{"compound": "VN", "space_group": "P-6m2", "system": "Ru on V's site, rich limits set by the pure elements or spontaneous vacancies, ignoring other compounds", "method": "optB86b-vdW on r2SCAN geometries", "remark": "not checked against measurements", "Ru impurity formation energy in the V-rich limit, referenced to bulk Ru [eV]": 3.49, "Ru impurity formation energy in the N-rich limit, referenced to bulk Ru [eV]": 0.75}
{"compound": "an extra Mg atom in amorphous LaAlO3", "system": "charge 0, mean over cells' lowest sites", "method": "r2SCAN+rVV10 on r2SCAN geometries", "remark": "not checked against measurements; a learned potential made the glass; charge or spin leaves the guest in some cells", "E_sol vs. bulk Mg [eV]": 0.55, "solution energy referenced to the isolated Mg atom [eV]": -1.26}
{"compound": "amorphous Ti₃₈B₂₅N₃₇ with one added Al atom", "system": "relaxed from the largest voids, site-averaged", "method": "RPBE on r2SCAN geometries", "remark": "not checked against measurements; a learned potential made the glass", "E_sol vs. bulk Al [eV]": 0.15}
{"compound": "hydrogenated a-Si containing 10 atomic percent hydrogen (represented by H₁₂Si₁₀₈)", "system": "one CH4 molecule, at the minimum-energy site of one simulation cell, centre 2.09 Å from the closest atom of the guest-free glass, closest contact H···H = 2.06 Å", "method": "r2SCAN+rVV10", "remark": "not checked against measurements; a learned potential made the glass", "insertion energy (from the gas phase, negative when bound) [eV]": 0.23, "ZPE correction to E_sol [eV]": 0.07}
{"compound": "Si₂₈B₆P₄O₇₅ model of BPSG with three B and two P for every 14 Si", "system": "one Xe atom, deepest energy well in a single cell, centered 2.86 Å from the closest atom of the undisturbed matrix, with a closest contact of 3.22 Å between Xe and O", "method": "r2SCAN on r2SCAN+rVV10 geometries", "remark": "not checked against measurements; the glass is a bond-switching model", "insertion energy (from the gas phase, negative when bound) [eV]": 0.37}
{"compound": "amorphous ZrO₂ with one added Al atom", "system": "charge state q = +3, electron chemical potential at midgap, average over the cells' most stable sites", "method": "r2SCAN+rVV10 on r2SCAN geometries", "remark": "not checked against measurements; a learned potential made the glass", "E_sol vs. bulk Al [eV]": -4.51, "solution energy referenced to the isolated Al atom [eV]": -8.24}
{"compound": "amorphous Ga₂O₃ with one added Na atom", "system": "charge state q = +1, electron chemical potential at midgap, average over the cells' most stable sites", "method": "r2SCAN+rVV10 on r2SCAN geometries", "remark": "not checked against measurements; a learned potential made the glass", "E_sol vs. bulk Na [eV]": -3.27, "solution energy referenced to the isolated Na atom [eV]": -4.40}
{"compound": "amorphous MgAl₂O₄ with one added Cu atom", "system": "charge state q = +1, electron chemical potential at midgap, average over the cells' most stable sites", "method": "PBEsol on r2SCAN geometries", "remark": "not checked against measurements; a learned potential made the glass", "E_sol vs. bulk Cu [eV]": 1.16, "solution energy referenced to the isolated Cu atom [eV]": -2.92}
{"compound": "ZrC", "space_group": "Fm-3m", "system": "Cu on Zr's site, rich limits set by the pure elements or spontaneous vacancies, ignoring other compounds", "method": "RPBE on r2SCAN geometries", "remark": "not checked against measurements", "Cu impurity formation energy in the Zr-rich limit, referenced to bulk Cu [eV]": 5.81, "Cu impurity formation energy in the C-rich limit, referenced to bulk Cu [eV]": 4.94}
{"compound": "Mo₂N", "space_group": "I4₁/amd", "system": "cobalt incorporated on the molybdenum sublattice, element-rich limits at μ_i = μ_i(pure element) or where a vacancy formation energy reaches zero, other compounds neglected", "method": "PBEsol on r2SCAN geometries", "remark": "not checked against measurements; the host's order may not be its lowest; the perfect host can distort, which makes this less sure; may not be converged with the cell's size", "Co impurity formation energy in the Mo-rich limit, referenced to bulk Co [eV]": 0.37, "Co impurity formation energy in the N-rich limit, referenced to bulk Co [eV]": 0.07}
{"compound": "amorphous Al2SiO5", "system": "one Ar atom, at one cell's lowest site, centred 2.91 Å from the nearest atom of the undisturbed glass, closest contact Ar to O 3.00 Å", "method": "PBE0-D3(BJ) on r2SCAN+rVV10 geometries", "remark": "not checked against measurements; a learned potential made the glass; bonds of the glass change", "insertion energy (from the gas phase, negative when bound) [eV]": -0.18}
{"compound": "Ir", "space_group": "Fm-3m", "system": "bound vacancy–boron pair, 5 iridium atoms adjacent to B, counting the energy to form the vacancy, referenced to rhombohedral α-boron", "method": "r2SCAN", "remark": "not checked against measurements", "heat of solution without zero-point correction [eV]": 1.47}
{"compound": "interstitial La atom in amorphous SiOC with 9% C and no H", "system": "charge state q = +1, electron chemical potential at midgap, average over the cells' most stable sites", "method": "DD-PBE0 on r2SCAN geometries", "remark": "not checked against measurements; the glass is a bond-switching model", "solution energy referenced to the isolated La atom [eV]": -6.08}
{"compound": "ZrSi₂", "space_group": "Cmcm", "system": "H bound to the Zr vacancy, H coordination: 1 Si + 1 Zr, incl. E_f of the Zr vacancy, μ_H from H₂(g), μ_Zr from elemental Zr", "method": "PBEsol on rescaled r2SCAN geometries", "remark": "not checked against measurements; it has a very soft mode at the vacancy, so its vibrations are rough", "energy of solution corrected for zero-point vibrations using r2SCAN frequencies [eV]": 4.16}
{"compound": "atomic Mg incorporated interstitially in silicon-rich a-SiN:H ([H] = 13 at.%)", "system": "charge state q = 0, lowest-energy site per supercell, averaged over supercells", "method": "r2SCAN", "remark": "not checked against measurements; the glass is a bond-switching model", "E_sol vs. bulk Mg [eV]": -0.21, "solution energy referenced to the isolated Mg atom [eV]": -1.92}
{"compound": "amorphous LaAlO₃ with one added Li atom", "system": "charge state q = +1, electron chemical potential at midgap, average over the cells' most stable sites", "method": "PBEsol on r2SCAN geometries", "remark": "not checked against measurements; a learned potential made the glass", "E_sol vs. bulk Li [eV]": -1.78, "solution energy referenced to the isolated Li atom [eV]": -3.46}